r2SCAN ΔSCF on r2SCAN+rVV10 geometries run on hydroxylated monoclinic ZrO2(-111), with 4.5 bridging OH per nm², Cl atom (bonded to B; accepting an H bond from O) of intact adsorbed BCl3, coverage 0.75 per nm² (remark: its lab check passed, but had no case like this; a bond of the surface opens) finished: Cl 2p3/2 binding energy (referenced to the vacuum level of the adsorbate-free surface, calibrated to one measured line) = 204.34 eV
PBEsol ΔSCF on r2SCAN+rVV10 geometries run on bare Pd(111) slab, Cl atom (in Cl3Si; bonded to Si, and to Pd of the surface) of reacted Si2Cl6 (split into Cl3Si (on Pd), 2 × Cl (on Pd) and ClSi (on Pd)), coverage 0.95 × 10¹⁴ cm⁻² (remark: its lab check passed, but had no case like this; other products may be lower) finished: BE(Cl 2p3/2) relative to the Fermi edge with single-line experimental calibration = 198.24 eV
r2SCAN ΔSCF on r2SCAN+rVV10 geometries run on bare Ta(110) slab, Cl atom (bonded to 3 Ta of the surface; one of 2 alike) of the adsorbed product of the step WCl4* → WCl3* + Cl* (earlier: WCl5 dissociates at its bond to Cl), coverage 0.81 × 10¹⁴ cm⁻² (remark: its lab check passed, but had no case like this; the product may have lower forms) finished: BE(Cl 2p3/2) relative to the Fermi edge with single-line experimental calibration = 199.70 eV
r2SCAN ΔSCF on r2SCAN+rVV10 geometries run on GaN(0001) with its top Ga layer fully capped by OH and H2O in a 3:1 ratio, Cl atom (in Cl5Si2; bonded to Si; one of 5 alike) of the adsorbed product of the step O-H* + Si2Cl6 → O-Si(SiCl3)Cl2* + HCl (SiCl3 = trichlorosilyl), coverage 0.95 × 10¹⁴ cm⁻² (remark: its lab check passed, but had no case like this; the slab has an unscreened polarization field; the surface is metastable, as it has a lower form; the slab's own field lowers the top's lines by roughly 0.2 eV against the substrate's; the product may have lower forms) finished: Cl 2p3/2 binding energy (referenced to the vacuum level of the adsorbate-free surface, calibrated to one measured line) = 204.71 eV